Computed values

Cu4OF6 (P4_2/nmc)
functional: r²SCAN+U
highest spin moment in any atom-centred sphere: 0.78 μB
relative energy of the lowest-lying non-altermagnetic spin structure (lowest altermagnet taken as zero): -1.6 meV per magnetic atom

Cs3KNp2Te6 (C2/m)
functional: r²SCAN+rVV10
occupied Np 5f band center relative to the valence band maximum: -0.81 eV
Te 5s electron count per atom (filled states): 1.7
occupied Te 5s band center relative to the valence band maximum: -9.72 eV
Te 5p electron count per atom (filled states): 4.7
occupied Te 5p band center relative to the valence band maximum: -1.14 eV

Nb2Mn3Co (P6_3/mmc)
functional: DFT-r2SCAN
net magnetization: 0.0 μ_B/atom

lithium metagermanate (Cmc2_1)
functional: DFT-r2SCAN
m_h* along a: 2.9 m0
hole effective mass along c: 3.2 m0
hole eff. mass (b direction): 8.1 m0